compound, symmetry, case, method, result
trigonal ZrTa2C3, P-3m1, -, PBE, density of states within about 0.4 eV of the Fermi level 0.291 states/eV per atom
rhombohedral WV6N7, R-3, -, r2SCAN+SOC, density of states within about 0.4 eV of the Fermi level 0.670 states/eV per atom
monoclinic HfPt2Se5Te, Cm, "(010) slab, 3.8 Å film", PBEsol, surface energy 0.51 J/m2
Au, Fm-3m, "(001) surface, 10.2 Å film", PBE+D3, density of states within about 0.2 eV of the Fermi level 0.227 states/eV per atom